Cs4Au2BiP (Amm2); r2SCAN+rVV10 shifted to the HSE06 gap; refractive index in the long-wavelength limit 2.69; ε_∞ 7.22; 589 nm refractive index 3.25; long-wavelength birefringence 0.497; birefringence at 589 nm 1.335; energy at which direct absorption first reaches 1 per micrometre 1.73 eV
BaMo6Te8 (R-3); r2SCAN+rVV10; mean Ba Bader volume 27.1 Å^3; mean Mo Bader volume 15.6 Å^3; mean Te Bader volume 34.1 Å^3
Sr3(BO3)As (P63/mmc); r2SCAN shifted to the HSE06 gap; refractive index in the long-wavelength limit 2.17; ε_∞ 4.70; 589 nm refractive index 2.34; long-wavelength birefringence 0.069; birefringence at 589 nm 0.124; V-number 7.6
La2Pd4Ge3Bi (P-4m2); r²SCAN; L* (CIELAB colour) 75; a* (CIELAB colour) -3; yellowness (b*) 10; metric chroma C*_ab 10
ScNiZn (Pnma); r²SCAN; ε_2^inter(0.5 eV) 78; ε_2^inter(0.75 eV) 64; ε_2^inter(1 eV) 43; ε_2^inter(1.25 eV) 31; ε_2^inter(1.5 eV) 23; ε_2^inter(2 eV) 21
NbWMo (C2/m); r²SCAN; optical absorption per unit volume of a small spherical particle in water between 400 and 700 nm 11 μm²/μm³; optical absorption per unit volume of a small spherical particle in water between 700 and 1350 nm 3.9 μm²/μm³
Ag3Au2Bi2 (C2/m); r²SCAN; hyperbolic window width 0.00 eV; mean interband ε″ (800–2500 nm) 51
CsRbMnF5 (Pmmm); r2SCAN+U; n-type DOS effective mass 19 m_0; conduction-band effective DOS at 300 K 2.1e+21 cm⁻³; energy offset of the next same-spin conduction band 1.91 eV; effective mass (holes) 3.0 m_0; density of states effective mass of holes 12 m_0; effective density of states in the valence band at 300 K 1.1e+21 cm⁻³
Hf2TiIr3 (Immm); r²SCAN; ε_2^inter(3 eV) 20; ε_2^inter(5 eV) 15
Cs8P2S (Immm); r2SCAN+rVV10; b-axis hole effective mass 0.82 m_0; hole eff. mass (a direction) 1.6 m_0; c-axis hole effective mass 6.1 m_0
BaPt3In4 (R-3m); r²SCAN; nearest-neighbour bond length d(Pt–In) 2.70 Å; nearest-neighbour bond length d(Ba–Pt) 3.36 Å
MgCoFe4O8 (R3m); r2SCAN+U; C11 301 GPa; C12 132 GPa; C13 118 GPa; C33 301 GPa; C44 65.8 GPa; C14 18.4 GPa
Ba2GaSbO (P21/m); r2SCAN+rVV10; bulk modulus B_0 38 GPa
Ru2InSn (Fm-3m); r²SCAN; ε_2^inter(3 eV) 13; ε_2^inter(5 eV) 6.8
Sc8CAs3Te4 (R-3m); r²SCAN; C11 158 GPa; C12 42.1 GPa; C13 51.4 GPa; C33 148 GPa; C44 59.7 GPa; C14 -11.3 GPa
TlMoO2F3 (Imma); r2SCAN+rVV10; nearest-neighbour bond length d(Mo–O) 1.70 Å; nearest-neighbour bond length d(Mo–F) 1.90 Å; nearest-neighbour bond length d(Tl–O) 2.70 Å
LaInPo2 (Amm2); r2SCAN+rVV10; hull distance 0.0 meV atom⁻¹; crystal binding energy relative to isolated atoms 4.04 eV per atom; density 8.44 g/cm³; formation energy E_f calculated with spin–orbit coupling (SOC) -1.009 eV per atom
Pb5O4(SO4) (P21/c); HSE; theoretical minimum direct energy gap 3.51 eV; theoretical band gap including spin-orbit coupling 3.32 eV; theoretical SOC-corrected minimum direct gap 3.39 eV
Rb3Br2Cl (P-3m1); r2SCAN+rVV10; electron effective mass 0.40 m_0
RbBa2TeO6 (P21/c); r²SCAN; heat of formation -2.04 eV per atom
Fr2SrNb2O7 (C2/m); HSE; theoretical VBM–CBM gap 3.16 eV
ordered AuIn0.5Al1.5 (P-4m2); r²SCAN; optical absorption per unit volume of a small spherical particle in water between 400 and 700 nm 18 μm²/μm³; optical absorption per unit volume of a small spherical particle in water between 700 and 1350 nm 4.2 μm²/μm³
MoNiP2 (P63/mmc); r²SCAN; bare Drude plasma energy 3.39 eV; lowest unscreened intraband plasma energy over electric-field directions 3.34 eV; first (lowest) plasmon energy 21.95 eV; solar-weighted absorptance of an optically thick sample 49 %; visible light transmittance of a 10 nm film 22 %; hyperbolic window width 0.00 eV
Ga2Ge2O7 (P21/c); r²SCAN; mean atoms-in-molecules (AIM) charge on Ga 2.03 e; mean atoms-in-molecules (AIM) charge on Ge 2.55 e; mean atoms-in-molecules (AIM) charge on O -1.31 e